Simulation summary

Formula, System, Functional, Remark, Result
(0001) face of beta-Si3N4 carrying 6.0 NH2 sites and 6.0 NH sites per nm², "band of the rock of CH2 bonded to C and N (mixed with the rock of CH3 bonded to C; rock of CH3 bonded to N; the higher in wavenumber of 2 such; one mode per cell) at the reacting site before the step N-Hf(NH2)(NEtMe)2* + NH3 → N-Hf(NH2)2(NEtMe)* + HNEtMe (earlier: Hf(NEtMe)4 binds at N-H and loses NEtMe as HNEtMe, then NH3 replaces the grafted group's NEtMe with NH2, releasing HNEtMe), 1.5 nm² per periodic cell", r2SCAN+rVV10, not checked against measurements, IR band intensity per simulation cell (electric field along the surface normal) 0.0 km/mol
"SiO2(101) (α-cristobalite, 4.9 single silanols/nm²)", "band of the Si-O stretch of OH bonded to Si (the higher in wavenumber of 2 such; one mode per cell) at the reacting site before the step Al-O-H* + Hf(NMe2)4 → Al-O-Hf(NMe2)3* + HNMe2 (earlier: AlMe3 monomer binds at O-H and loses Me as CH4, then H2O replaces the grafted group's Me with OH, releasing CH4 (twice)), 1.6 nm² per periodic cell", PBEsol, "not checked against measurements; rough, from few k-points", IR intensity per cell summed over both in-plane directions 190 km/mol
amorphous InGaZnO4 with 6.9 OH per nm², "band of the Ga-O stretch of OH bonded to Ga (one mode per cell) at the reacting site before the step O-Si(SiCl3)Cl2* + H2O → O-Si(SiCl3)Cl(OH)* + HCl (earlier: Si2Cl6 binds at O-H and loses Cl as HCl; SiCl3 = trichlorosilyl), 1.2 nm² cell", r2SCAN+rVV10, "not checked against measurements; one small patch, and a learned potential made the glass", IR band intensity per simulation cell (electric field along the surface normal) 22 km/mol
bare (110)-oriented Mo, "band of the up-and-down vibration of H bonded to three Mo (mixed with the in-plane vibration of H bonded to three Mo; one mode per cell) at the reacting site before the step Me* + H* → CH4 (earlier: CH4 dissociates at a bond to H), 1.1 nm² per periodic cell", r2SCAN+rVV10, not checked against measurements, IR band intensity per simulation cell (electric field along the surface normal) 0.4 km/mol
bare (0001)-oriented Ru, "band of the W-C stretch of C bonded to O, two Ru and W (mixed with the W-C stretch of C bonded to O and W; one mode per cell) at the reacting site after the step W(CO)5* → W(CO)4* + CO* (earlier: W(CO)6 dissociates at its bond to CO), 1.0 nm² per periodic cell", rev-vdW-DF2, not checked against measurements; the product may have lower forms, IR band intensity per simulation cell (electric field along the surface normal) 1.6 km/mol
H-terminated Si(110) (apart from the reaction site), "band of the Si-H stretch of SiH bonded to three Si (3 modes per cell) beside the reacting site before the step SiHCl3(g) → SiHCl2* + Cl* (at two bonded surface atoms (bare Si and bare Si)), 1.3 nm² per periodic cell", PBEsol, "not checked against measurements; rough, from few k-points", IR intensity per cell summed over both in-plane directions 190 km/mol
hydroxylated (-111) surface of monoclinic HfO2 with 2.3 terminal OH/nm² and 2.3 bridging OH/nm², "band of the symmetric Mo-O stretch of O bonded to Hf and Mo (one mode per cell) at the reacting site before the step O-H* + O-MoO2Cl* → (O)2MoO2* + HCl (earlier: MoO2Cl2 binds at O-H and loses Cl as HCl), 1.3 nm² per periodic cell", PBEsol, "not checked against measurements; other bonds also changed, which the equation doesn't show", IR band intensity per simulation cell (electric field along the surface normal) 50 km/mol
bare Ir(111), "band of the rock of CH3 bonded to Ir (2 modes per cell) at the reacting site after the step SiMe3* → SiMe2* + Me* (earlier: SiMe3(NMe2) dissociates at its bond to NMe2), 1.0 nm² cell", rev-vdW-DF2, not checked against measurements; the product may have lower forms, IR band intensity per simulation cell (electric field along the surface normal) 0.2 km/mol